Task: estimate the r²SCAN result for MgCd2S3 (P3m1) (-3% biaxial strain in the (0001) plane).
Answer: ε(0) 8

Task: estimate the GGA-PBEsol result for AlGa<sub>3</sub>O<sub>4</sub>F<sub>4</sub> (P-6m2, No. 187).
Answer: ε(0) 11